Computed values

The Cu–Sc complex ($\mathrm{Cu_{i}}$–$\mathrm{Sc_{Hf}}$) in monoclinic HfO$_{2}$ (P2$_{1}$/c, monoclinic) (charge -1, spin 1/2, about C1 symmetry, nucleus: O with 4 Hf at 2.12 to 2.30 Å, 2.9 Å from the atom with the most spin) was studied in PBEsol on HSE06 geometries (remark: this charge is never the stable one), where its isotropic ¹⁷O hyperfine constant A$_{iso}$ equals -8.97 MHz, its ¹⁷O anisotropic hfi parameter (A∥ − a)/2 equals -6.79 MHz, its eQV_zz/h at the ¹⁷O nucleus equals -0.39 MHz and its atomic spin population (Voronoi partitioning) equals 0.061 electrons.